1. NiCo₄Sc₅ (#123), +2.4% uniaxial strain parallel to [100]: DFT-PBEsol magnetic moment 0.1 μB/atom
2. W2RuAl (Cmmm): rSCAN (remark: doubtful) mean Fermi velocity 3.903 10⁵ m/s
3. Pt2CoNi (C2/m): SevenNet-l3i5 (machine-learned potential) (remark: without LO-TO splitting) highest zone-center phonon 265 cm-1
4. Ni₂Si₃ (#194), lattice fixed to that of Pt₂Si₃: DFT-HSE06 density of states within about 0.2 eV of the Fermi level 0.263 states/eV per atom